formula & case & functional & remark & result \\
\hline
bare rutile SnO2(110) & etch step *Sn + *OH + HCl(g) → *Sn-Cl + H2O(g) (HCl turning OH into H2O; once the site has reacted with 1 HCl), 1.29 nm² cell & r2SCAN+rVV10 & sensitive to the slab's thickness & ΔE_ZPE (separated reactants → separated products) 0.04 eV \\
amorphous Ga2O3 network & reaction Ga-O + HF → Ga-F + H-O of one molecule with one Ga-O bond, at a typical 2.01 Å bond making Ga–O–Ga angles of 107° and 131°, target Ga bonded to 6 O, leaving O to 3 Ga & r2SCAN+rVV10 & a learned potential made the glass; other bonds change too; the molecule falls apart with no barrier; the attacked bond doesn't fully break & zero-point energy correction to the reaction energy (relative to the free gas and the empty glass) 0.12 eV \\
Si0.5Ge0.5(100)-(2×1), with one F on each dimer atom & etch step (*Ge)GeF3 + *Ge-F → *Ge + *Ge + GeF4(g) (GeF4 leaving, with a neighbour's F; once the site has reacted with 2 F2), 1.22 nm² cell & r2SCAN+rVV10 & one random arrangement of the alloy & ZPVE correction to the reaction energy to the isolated products -0.03 eV \\
bare hexagonal La2O3(0001) & etch step ClF3(g) → ClF2 (on 3 La) + F (on 3 La), with the surface's La-O, La-O, La-O and O-O formed, and La-O parted (ClF3 breaking its Cl-F bond), 1.20 nm² cell & r2SCAN+rVV10 & other bonds change too & ΔZPE_rxn (separated reactants → product) 0.04 eV \\